Simulation summary

With DD-PBE0 on HSE06 geometries, we obtain for a Hf-for-In substitution neighboring a native O interstitial in bixbyite indium oxide (charge 0, spin 1/2, on the In site with 6 O at a mean 2.19 Å, about C1 symmetry, nucleus: In with 6 O at 2.10 to 2.23 Å, 2.1 Å from the atom with the most spin) (remark: this charge is never the stable one) a quadrupolar coupling constant C_Q of ¹¹⁵In of 187 MHz and a N↑ − N↓ in the atom's Voronoi cell of -0.006 electrons.